First-principles data

Task: estimate the LDA (VWN) result for lutetium monosilicide (LuSi) (Cmcm).
Answer: density of states within about 0.2 eV of the Fermi level 0.473 states/eV per atom and mean Fermi velocity 4.869 10⁵ m/s

Task: estimate the r2SCAN+rVV10 result for HfPdAgIn (F-43m).
Answer: density of states within about 0.2 eV of the Fermi level 0.354 states/eV per atom and mean Fermi velocity 5.799 10⁵ m/s

Q: What does v2-sregTM give for tungsten diarsenide (WAs₂) (C2/m) ((010) in-plane biaxial strain of -1.2%)?
A: The density of states within about 0.2 eV of the Fermi level is 0.388 states/eV per atom.

Q: What does MS-B86bl give for SnHf₃CGe₃ (P3m1)?
A: The density of states within about 0.2 eV of the Fermi level is 0.170 states/eV per atom.

Task: estimate the DFT (PBEsol) result for ordered Ge₀.₂₅Si₀.₇₅ (Cc) (ε = +3% along [100], all other strain components zero).
Answer: density of states within about 0.2 eV of the Fermi level 0.148 states/eV per atom, energy relative to the unstrained cell 7.910 meV/atom and uniaxial stress, positive in tension 4.481 GPa

Task: estimate the MS1 result for ZrVSn (I4/mmm).
Answer: density of states within about 0.2 eV of the Fermi level 0.588 states/eV per atom

Q: What does r2SCAN+rVV10 give for ordered Zr₀.₅Ti₀.₅Se₁.₅Te₀.₅ (P3m1)?
A: The density of states within about 0.2 eV of the Fermi level is 0.216 states/eV per atom.

Task: estimate the vdW-DF2 result for VMoSi₃Ge (Cm) ((100) in-plane biaxial strain of +1.5%).
Answer: density of states within about 0.2 eV of the Fermi level 0.418 states/eV per atom, energy relative to the unstrained cell 5.794 meV/atom and mean in-plane stress, positive in tension 4.228 GPa

Q: What does WC give for fcc Ir (Fm-3m)?
A: The density of states within about 0.2 eV of the Fermi level is 0.920 states/eV per atom and the mean Fermi velocity is 7.886 10⁵ m/s.

Q: What does DFT-LDA give for Sr₂CuIrIn₄ (Amm2)?
A: The density of states within about 0.2 eV of the Fermi level is 0.493 states/eV per atom.

Task: estimate the r2SCAN+SOC result for ScTiRh (P4/nmm).
Answer: density of states within about 0.2 eV of the Fermi level 0.748 states/eV per atom

Task: estimate the r2SCAN+SOC result for CaBi (P6₃/mmc) ((0001) in-plane biaxial strain of +1.6%).
Answer: density of states within about 0.2 eV of the Fermi level 0.318 states/eV per atom, mean Fermi velocity 7.576 10⁵ m/s and mean in-plane stress, positive in tension 1.222 GPa

Task: estimate the r2SCAN meta-GGA result for Sr3CuAg2As3 (R32).
Answer: density of states within about 0.2 eV of the Fermi level 0.131 states/eV per atom

Q: What does LDA (VWN) give for zirconium monosulfide (ZrS) (P4/nmm) ((001) biaxial strain, ε_∥ = +2%, ε_⊥ = 0) (remark: doubtful)?
A: The density of states within about 0.2 eV of the Fermi level is 0.730 states/eV per atom and the mean Fermi velocity is 4.688 10⁵ m/s.

Q: What does DFT-LDA give for Zr₄Sc₂C₃ (C2/m)?
A: The density of states within about 0.2 eV of the Fermi level is 0.730 states/eV per atom.

Task: estimate the WC result for Hf₂Pd₂LiAg (Amm2).
Answer: density of states within about 0.2 eV of the Fermi level 0.390 states/eV per atom